Calculated properties

With DD-PBE0 on HSE06 geometries, we obtain for a B–Si defect pair ($\mathrm{B_{N}}$–$\mathrm{Si_{B}}$) in hexagonal BN (lattice parameters fixed at measured values, defect charge 0, total spin 1/2, approximate point group Cs) a net spin on all the B atoms of 0.66 electrons, a net spin on all the N atoms of 0.22 electrons and a net spin on all the Si atoms of 0.12 electrons.